Simulation summary

Within r²SCAN+rVV10, the 197Au Mössbauer spectrum of AuAgBa2As2 (P-6m2) is found to have an Au quadrupole splitting of 4.98 mm/s, a V_zz(Au) of 46.9 ×10²¹ V/m² and a gold electric field gradient (EFG) asymmetry parameter of 0.00. IrPd2Te6 (C2/m) was studied in r²SCAN+rVV10, where its V_zz(Ir) equals 13.5 ×10²¹ V/m² and its iridium electric field gradient (EFG) asymmetry parameter equals 0.11. stannite SnHgCu2Se4 (I-42m) was studied in r²SCAN, where its V_zz(Hg) equals 1.22 ×10²¹ V/m² and its mercury electric field gradient (EFG) asymmetry parameter equals 0.00. Within r²SCAN + spin-orbit coupling, MnRu2As (Fm-3m) is found to have a magnetocrystalline anisotropy energy per unit volume of -0.0003 MJ/m³ and a magnetocrystalline anisotropy energy of -0.0001 meV per magnetic atom. A niobium-on-tungsten substitution in WIn6O12 (R-3) (growth conditions giving the lowest defect formation energy) was studied in r²SCAN with HSE06 band edges, where its defect formation energy ΔH_D,q (q = -1, E_F = E_V) equals 3.20 eV. IrFe3P8 (P2/m) was studied in r²SCAN, where its V_zz(Ir) equals 38.3 ×10²¹ V/m², its iridium electric field gradient (EFG) asymmetry parameter equals 0.84, its size of the Ir NMR quadrupolar coupling C_Q equals 755 MHz and its highest Ir NQR frequency equals 419 MHz. Within r²SCAN, PtNiTi2 (P4/mmm) is found to have a speed of the fastest magnons of 11 km s⁻¹. dicalcium manganate (Ca2MnO4) (Pbam) was studied in r²SCAN + spin-orbit coupling, where its Mn orbital moment for magnetization along the a axis equals -0.015 Bohr magnetons and its μ_orb of Mn (spins ∥ b) equals -0.016 Bohr magnetons. The 197Au Mössbauer spectrum of Al2Au4Sr (I4/mmm) was studied in r²SCAN, where its Au quadrupole splitting equals 1.65 mm/s, its V_zz(Au) equals 15.4 ×10²¹ V/m² and its gold electric field gradient (EFG) asymmetry parameter equals 0.28. Within r²SCAN, Al3PtPd2Zr3 (P-62m) is found to have a V_zz(Pt) of 19.4 ×10²¹ V/m² and a platinum electric field gradient (EFG) asymmetry parameter of 0.00. CuYS2 (P212121) was studied in r²SCAN + spin-orbit coupling (remark: The undoped crystal's own electrons and holes change the coefficient by 10 μV/K or more up to 10¹⁸ per cm³ at 900 K, and the second set's often at heavier doping and lower temperature too. Those values hang on the gap, and on giving electrons and holes the same relaxation time. r2SCAN usually makes a gap too narrow. HSE06 gives these bands a gap of 2.10 eV), where its intrinsic a-axis conductivity normalised by the relaxation time τ at 600 K equals 2e-05 ×10¹⁸ per Ω m s, its conductivity-to-relaxation-time ratio (undoped, b direction, 600 K) equals 1.3e-05 ×10¹⁸ per Ω m s and its undoped conductivity σ along lattice vector c divided by scattering time τ at 600 K equals 8.5e-06 ×10¹⁸ per Ω m s. Within r²SCAN with HSE06 band edges, an aluminum-on-titanium substitution in brookite titania (Pbca) (growth conditions giving the lowest defect formation energy) is found to have a defect formation energy with E_F halfway between the VBM and CBM of 0.68 eV. IrRhY4 (C2/c) was studied in r²SCAN, where its V_zz(Ir) equals 18.9 ×10²¹ V/m², its iridium electric field gradient (EFG) asymmetry parameter equals 0.69, its size of the Ir NMR quadrupolar coupling C_Q equals 372 MHz and its highest Ir NQR frequency equals 200 MHz. Within r²SCAN, Ru2Y5O12 (C2/m) is found to have a number of electrons in occupied 4d states per Y atom of 1.1, a VBM-referenced center of mass of the occupied Y 4d partial DOS of -2.95 eV, a number of electrons in occupied 4d states per Ru atom of 5.7, a VBM-referenced center of mass of the occupied Ru 4d partial DOS of -3.84 eV, a number of electrons in occupied 2p states per O atom of 4.9 and a VBM-referenced center of mass of the occupied O 2p partial DOS of -2.79 eV. Au2Bi (Fd-3m) was studied in r²SCAN, where its V_zz(Au) equals -27.0 ×10²¹ V/m², its gold electric field gradient (EFG) asymmetry parameter equals 0.00, its size of the Au NMR quadrupolar coupling C_Q equals 357 MHz and its highest Au NQR frequency equals 178 MHz. AuCuTa2 (P4mm) was studied in r²SCAN, where its V_zz(Au) equals -6.98 ×10²¹ V/m² and its gold electric field gradient (EFG) asymmetry parameter equals 0.00.